Simulation summary

trigonal SrAlSiH (No. 156), temperature: 600, doping: 20 by r2SCAN => ratio of the best axis's power factor to that of a mix of grains, with electrons 1.33
Janus SnSeS, temperature: 600, doping: 20 by r2SCAN => ratio of the best axis's power factor to that of a mix of grains, with electrons 1.35
tetragonal Sr2IrH5 (No. 107), temperature: 600, doping: 20 by r2SCAN => ratio of the best axis's power factor to that of a mix of grains, with electrons 1.26